Calculated properties

pristine (100) surface of TiN, reaction RuCpEt(CO)2 → Ru(C5H5)Et(CO)* + CO* (RuCpEt(CO)2 = dicarbonyl(cyclopentadienyl)(ethyl)ruthenium), A = 1.16 nm² per cell; r2SCAN+rVV10 (remark: this method missed its lab check on barriers); activation barrier (from the adsorbed state) 1.14 eV; transition-state energy (relative to the separated reactants) -0.62 eV
hydroxylated monoclinic HfO2(-111), with 2.3 terminal OH and 2.3 bridging OH per nm², reaction MoF6 → MoF5* + F*, 1.31 nm² cell; optB88-vdW//r2SCAN+rVV10 (remark: r2SCAN+rVV10 missed its lab check on barriers; a higher saddle may lie on the way; an unconfirmed saddle; includes a rearrangement of the surface; other bonds change too; the adsorbed and transition states count from slightly different forms of the surface; the adsorbed molecule has a nearly broken bond); activation barrier (from the adsorbed state) 0.77 eV
methylated amorphous SiO2 (a model of SiOCH), with 2.8 Si-CH3 and 1.4 OH per nm², carrying the product of O-H* + CoCp2 → O-Co(C5H5)* + CpH, reaction Co(C5H5)* + H2 → CoH(C5H5)* + H* (with that H on an atom that held the fragment), A = 1.45 nm² per cell; r2SCAN+rVV10 (remark: not checked against measurements; a spin crossing wasn't calculated; one patch of a glass that a learned potential made; the precursor's own reaction is doubtful; the slab may have a lower form); activation barrier (from the adsorbed state) 0.86 eV; transition-state energy (relative to the separated reactants) 0.53 eV